{"compound": "amorphous SiO2 of low density", "system": "one triplet O2 molecule, at one cell's bottleneck, centred 3.15 Å from the nearest atom of the undisturbed glass, closest contact O to O 3.12 Å", "method": "r2SCAN+rVV10", "remark": "the glass is a bond-switching model; the search can miss sites where the gas takes an electron or reacts; the top is approximate, as no saddle converged", "length of the activated jump [Å]": 2.6, "maximum host-atom displacement between the endpoints of the migration step [Å]": 0.1, "ΔE‡ for that one hop from the shallower to the deeper site (coarser settings) [eV]": 0.03, "energy barrier for that single jump from its lower-energy side at coarser settings [eV]": 0.04}